DFT results

At the r²SCAN+rVV10 level, the trigonal Sr₂LaSbS₂(01-12) surface in P-3m1, no. 164 shows a work function of 3.13 eV. At the DFT (r2SCAN) level, the (110) surface of Ru2AlGe in Fm-3m shows a work function of 4.72 eV. At the DFT (r2SCAN) level, the tetragonal Ti₂BeAl(101) surface in P4/mmm, no. 123 shows a work function of 4.35 eV. At the DFT (r2SCAN) level, the orthorhombic hafnium disilicide(010) surface in Cmcm, no. 63 shows a work function of 5.24 eV. According to DFT (r2SCAN), the orthorhombic V₃B₄(001) surface in Immm, no. 71 has a work function of 3.93 eV. According to DFT (r2SCAN), the orthorhombic SrY₄O₆(130) surface in Cmcm, no. 63 has a work function of 2.99 eV. According to r²SCAN+rVV10, the tetragonal KPtGa₄Ge₂(001) surface in P4/mmm, no. 123 has a work function of 2.50 eV. At the DFT (r2SCAN) level, the (310) surface of Zr2TiSi2 in P4/mbm shows a work function of 3.87 eV. According to DFT (r2SCAN), the trigonal AgTi₃S₆(2-1-11) surface in P-31m, no. 162 has a work function of 5.28 eV. According to DFT (r2SCAN), the (10-12) surface of YGa2 in P6/mmm has a work function of 3.54 eV. At the DFT (PBEsol) level, the hexagonal Cu₆Ga₂Al(30-32) surface in P-62m, no. 189 shows a work function of 4.51 eV. At the DFT (r2SCAN) level, the rhombohedral Ni₅Ge₃(10-14) surface in R-3m, no. 166 (without spin polarization) shows a work function of 4.66 eV.